With DD-r²SCANH, we obtain for a neutral V_Zn center (site 2 of 2) in ordered Mg0.375Cd0.375Zn0.25S in P-4, #81 (32-atom supercell) a total spin magnetic moment of the cell of 2 μB and a largest local magnetic moment (spin contribution) of 0.321 μB.
Calculations on a Mg_Ti center in tetragonal perovskite barium titanate (with 25% magnesium) with r²SCAN yield a total spin magnetic moment of the cell of 2 μB and a largest local magnetic moment (spin contribution) of 0.173 μB.
Calculations on a neutral V_F center (site 1 of 3) in KTeOF3 in P21, #4 (24-atom supercell) with LDA yield a total spin magnetic moment of the cell of 1.001 μB and a largest local magnetic moment (spin contribution) of 0.319 μB.
Calculations on a Bi_Ca center in CaLa2Se4 in P2/m, #10 (substitution level 1/4) with TASK (remark: doubtful) yield a total spin magnetic moment of the cell of 0.999 μB and a largest local magnetic moment (spin contribution) of 0.341 μB.